Formula & Symmetry & System & Functional & Typical distance from V to the nearest V [Å] & Typical distance from V to the nearest Al [Å] & Typical distance from Al to the nearest Al [Å] \\
\hline
Al3V & #139 & aluminum atoms randomly occupying vanadium lattice sites, DO22 structure, 6.2 defects/100 lattice sites = 25% of V positions & PBEsol & 3.74 & 2.66 & 2.67 \\